Simulation summary

HSE06//r2SCAN+rVV10 gives the surface obtained from bare monoclinic HfO2(-111) by removing 3.1 O per nm² and filling the vacated sites with S (1.31 nm² cell) a valence band maximum of the slab's upper half relative to vacuum of -6.66 eV and a lowest unoccupied state in the upper half of the slab, referenced to the vacuum level of -2.97 eV.
r2SCAN-D4/SMD//B3LYP-D4 predicts that the aqueous wet-etch step in which water breaks the Si-F bond of the post-halogen-etch silicon model cluster SiH(SiH3)2-F (3 further explicit waters, in pure water, associative path) (remark: this method missed its lab check; in ωB97M-V/SMD it lies below a neighboring minimum, so is no barrier from that side) has a Gibbs activation energy ΔG‡ of TS1 measured from the separate reactants (2 H transfers with formation of the Si-O bond, 25 °C) of 51.8 kJ mol⁻¹ and a Gibbs free energy ΔG at 25 °C of the second transition state, involving cleavage of the Si–F bond and 2 hydrogen transfers, referenced to infinitely separated reactants of 56.7 kJ mol⁻¹.
HSE06 on r2SCAN geometries predicts that Si3N4 in P63/m (β-Si3N4-type structure, in shear on (01-10) along [0001], other stresses relaxed) (remark: on a coarse k-mesh that may miss the band edges) has an Eg at the highest stress reached with r2SCAN of 4.84 eV.
r2SCAN-D4//ωB97X-D3(BJ) predicts that the gas-phase dissociative electron attachment e⁻ + ZnCl(OtBu) → ZnCl⁻ + OtBu (remark: not checked against measurements) has a thermochemical threshold at 0 K of 1.43 eV.
r2SCAN+rVV10 predicts that a surface Ni atom (bonded to 4 Si, and to S of the adsorbate; level with the adsorbate-free surface's top heavy atom) beside adsorbed atomic S on pristine (010) facet of Pnma NiSi (smallest lattice constant b) (coverage 0.89 per nm²) (remark: the thin slab distorts; the surface is metastable, as it has a lower form; a bond of the surface opens) has a minimum Ni–Si bond length of 2.26 Å, a maximum bond distance r_max(Ni–Si) of 2.29 Å and a distance from surface Ni to the bonded S atom of the adsorbate of 2.35 Å.
rev-vdW-DF2 gives O in place of one Cu atom 2.1 Å below the Cu(111) surface (O relaxes off the site) (remark: this method missed its lab check on pure metals) a substitutional formation energy E_f (μ_O from gaseous H2O minus H2, μ_Cu from bulk solid Cu) of 2.47 eV and a segregation energy relative to the equivalent site 4.1 Å below the surface (negative if this site is favored) of -0.07 eV.
RPBE predicts that the fcc Rh(111) / 6 atomic planes of rock-salt TiN(001) / fcc Rh(111) junction (listed from the bottom up, matched at 16:11:16 surface cells, strained by up to 1.6%, each crystal's close-packed rows turned from the last one's by 4° then 4°, the two leads twinned) (remark: the same calculation in r2SCAN missed its lab check; an idealized interface) has an interfacial work of adhesion between TiN and the underlying Rh of 1.49 J/m2 and an adhesion strength as work of adhesion, TiN to overlying Rh of 1.51 J/m2.
r2SCAN+rVV10 gives Ca,Nb co-doped antipolar orthorhombic Pbca Hf0.5Zr0.5O2 with 6.25% Ca and 12.5% Nb on the cation sites (stress-free, one quasi-random Hf13Zr13Nb4Ca2O64 cell) an effective coordination number of Ca of 6.7, a mean bond distance of Ca to its bonded neighbours of 2.297 Å, an effective coordination number of O of 3.3 and a mean bond distance of O to its bonded neighbours of 2.126 Å.
DFT (r2SCAN) gives a Hf_Al center in AlN (charge +1) (remark: such values missed their lab check) an initial-state N 1s core-level binding energy shift relative to the pristine crystal, averaged over 3 atoms at 2.0 Å from the defect center (lower value of 2 inequivalent site types at that distance) of 0.80 eV, a N 1s BE(defective) − BE(pristine), initial state only, single atom, higher-valued of 2 kinds of site at 2.0 Å from the defect centre of 0.96 eV and a N 1s XPS binding energy shift from the pristine host (initial-state approximation, one atom 2.9 Å away from the defect center) of 0.92 eV.
transition-state theory on PBEsol with r2SCAN+rVV10's prefactor predicts that an Ir self-adatom on Ir(111) with 25 at.% Sn in the outermost layer (remark: not checked against measurements; the added element's arrangement is assumed; the prefactor is assumed, and may be tenfold off) has an exchange rate per path with a surface atom at 25 °C of 0.55 s⁻¹, an exchange rate per path with a surface atom at 100 °C of 160 s⁻¹, an exchange rate per path with a surface atom at 250 °C of 100000 s⁻¹ and an exchange rate per path with a surface atom at 400 °C of 3.7e+06 s⁻¹.
DD-r2SCAN + one-dimensional multiphonon theory with HSE06 coupling predicts that Cl on C's site in 4H-SiC in P63mc (on the hexagonal site of C, net spin 0 μB at charge +1 and 1 μB at charge 0) (remark: the spin is unsure; a lower electronic state was found; from an extrapolated curve; near or past the s-wave limit, so it only shows fast capture; such values missed their lab check badly, and real capture can be far faster) has a direct NMP electron capture cross section, 300 K, charge state +1 of 1.3e-13 cm².
r2SCAN+rVV10//rev-vdW-DF2 predicts that SiCl3CH3(ads) → SiCl2CH3(ads) + Cl(ads) on Si-terminated CoSi2(111) (remark: the same calculation in rev-vdW-DF2 missed its lab check) has a reaction barrier measured from the adsorbed reactant of 0.98 eV and a saddle-point energy with respect to the gaseous reactant of 0.55 eV.